Simulation summary

According to rigid-ion Morse (force field), SnTi2O6 in #21 (remark: doubtful: the cell and its end members may not have kept one structure) has an enthalpy of mixing ΔH_mix from the P6222 end members TiO2 and SnO2 of -1.547 meV/atom.
According to PBE, Sn2TiO6 in #21 (remark: doubtful: the cell and its end members may not have kept one structure) has an enthalpy of mixing ΔH_mix from the P6222 end members TiO2 and SnO2 of -15.61 meV/atom.